{"formula": "free-standing HfO₂ slab (parent phase: polar orthorhombic Pca21, orientation: (001), cation layers: 6)", "case": "polar axis c, 1×2 cell, with 2 × (OH⁻ added on the positive face and H⁺ added on the negative face), doped with 2 N for O and 1 O vacancy per 52 Å² cell, dopants in the outermost cation layer at the polarization's negative face", "xc": "r²SCAN on r²SCAN+rVV10 geometries", "remark": "the same calculation in r2SCAN+rVV10 missed its lab check; the doped film is only metastable with the dopants in the middle; includes a rearrangement of a face with the dopants in the middle", "segregation energy from the film's middle (negative if favorable) [eV per N]": -1.059}